According to hybrid DFT (HSE06), Mg2ZrPb [P4/mmm] has a density of states within about 0.4 eV of the Fermi level of 0.381 states/eV per atom.
At the optB88-vdW level, Mn$_{2}$Fe$_{5}$Ni$_{7}$ [P4/mmm] shows a density of states within about 0.4 eV of the Fermi level of 1.015 states/eV per atom, a spin polarisation near the Fermi level of 3.79 % and a largest spin moment on one atom of 2.489 μB.
At the hybrid DFT (HSE06) level, RuPt$_{8}$ [I4/mmm] shows a density of states within about 0.4 eV of the Fermi level of 1.072 states/eV per atom.
According to DFT (r2SCAN), a W-for-Nb substitution (site 1 of 3) in TiNb$_{7}$ [I4/mmm] (1 of 28 replaced) has a density of states within about 0.4 eV of the Fermi level of 1.427 states/eV per atom.
At the N12 level, a neutral Ca vacancy in Ca2MgAu [P4/mmm] (32-atom cell) shows a density of states within about 0.4 eV of the Fermi level of 0.722 states/eV per atom.
According to vdW-DF3-opt2, a neutral F interstitial defect in Ba$_{3}$Nb$_{2}$TiO$_{9}$ [P$\bar{3}$m1] (supercell size: 30 atoms) has a density of states within about 0.4 eV of the Fermi level of 0.216 states/eV per atom.
At the hybrid DFT (HSE06) level, a neutral S vacancy (site 1 of 2) in Zr6B2CS3 [P-1] (36-atom cell) shows a density of states within about 0.4 eV of the Fermi level of 0.262 states/eV per atom.
According to DFT (r2SCAN), Y substituting for U in URu2Si2 [C2/m] (1 in 6) has a density of states within about 0.4 eV of the Fermi level of 0.600 states/eV per atom, a spin polarisation near the Fermi level of 5.25 %, a net spin moment of the cell of 2.3 μB and a largest spin moment on one atom of 2.221 μB.